{"compound": "amorphous In-Zn mixed oxide with a molar In-to-Zn ratio of 2:1", "system": "O atom (bonded to 3 In and 1 Zn; 1.78 Å from the defect) at interstitial H (charge -1; as a hydroxyl; nearest metals Zn at 2.4 Å, In at 2.6 Å, In at 2.7 Å, Zn at 2.8 Å and In at 2.9 Å)", "method": "LAK on r2SCAN geometries", "remark": "such values missed their lab check; a learned potential made the glass; it may ionize in a larger cell; metals trap two of the electrons, and in HSE06 such forms are almost never as stable as charge +1; includes a lasting rearrangement of the glass", "¹⁷O quadrupolar coupling constant C_Q [MHz]": 1.57}
{"compound": "amorphous Ga-Zn mixed oxide with a molar Ga-to-Zn ratio of 1:1", "system": "O atom (bonded to 3 Ga; 2.82 Å from the defect) at interstitial H (charge -1; as a hydroxyl; nearest metals Zn at 2.4 Å, Zn at 2.5 Å, Ga at 2.6 Å, Zn at 2.7 Å and Ga at 2.9 Å)", "method": "r2SCAN", "remark": "not checked against measurements; a learned potential made the glass; metals trap two of the electrons; without the cell's charged background, about 0.2 eV higher per unit of positive charge; with the core hole its sign may differ", "O 1s binding energy shift in the initial-state approximation, relative to the O mean in the pristine film [eV]": 0.15, "initial-state O 1s core-level binding energy shift relative to the same atom in the defect-free structure [eV]": -0.60}